Y2Fe2Ga (#71), keeping the Y2Ru2Ga lattice by HSE06 (remark: without LO-TO splitting) → top zone-centre optical mode 238 cm-1
YRu2GeSi (#107) by HSE12+SOC (remark: without LO-TO splitting) → top zone-centre optical mode 407 cm-1
Ba2ZnIn3 (#8) by PBEsol (remark: without LO-TO splitting) → top zone-centre optical mode 140 cm-1
Ni2AuIn (#123) by HSE06 (remark: without LO-TO splitting) → top zone-centre optical mode 219 cm-1
HfSnS4 (#15) by rev-vdW-DF2 (remark: without LO-TO splitting) → top zone-centre optical mode 329 cm-1
Ti3Ta3C4Si2 (P3m1) by PBEsol (remark: without LO-TO splitting) → top zone-centre optical mode 681 cm-1
GaB2As3 (#156) by PBEsol (remark: without LO-TO splitting) → top zone-centre optical mode 658 cm-1
ordered Mg0.75Cd0.25O (#47), +1.5% uniaxial strain parallel to [100] by r²SCAN (remark: without LO-TO splitting) → top zone-centre optical mode 583 cm-1
Ga2Se3 (#109), -1.2% (001) biaxial strain by r²SCAN (remark: without LO-TO splitting) → top zone-centre optical mode 309 cm-1
CsTlY2Se4 (#187) by r²SCAN (remark: without LO-TO splitting) → top zone-centre optical mode 229 cm-1
Ba2ZnO3 (Immm) by PBEsol (remark: without LO-TO splitting) → top zone-centre optical mode 452 cm-1
paramontroseite VO2, -1.2% (010) biaxial strain by PBEsol (remark: without LO-TO splitting) → top zone-centre optical mode 658 cm-1 [experiment: unstrained VO2 (low-temperature phase, P21/c): highest zone-centre phonon = 710 cm⁻¹ (infrared-active, E perpendicular to a_m, infrared spectroscopy)]
InAlAsBi (#17), keeping the InAlAsSb lattice by PBEsol (remark: without LO-TO splitting) → top zone-centre optical mode 338 cm-1
Au2SnSb (#166), -0.75% (11-20) biaxial strain by PBEsol (remark: without LO-TO splitting) → top zone-centre optical mode 128 cm-1
Al4CO4 (#36), +1% (001) biaxial strain by r2SCAN+D3(BJ)-ATM (remark: without LO-TO splitting) → top zone-centre optical mode 913 cm-1
omega-phase Ti, +1.2% uniaxial strain parallel to [1-100] by GFN1-xTB (tight binding) (remark: without LO-TO splitting) → top zone-centre optical mode 280 cm-1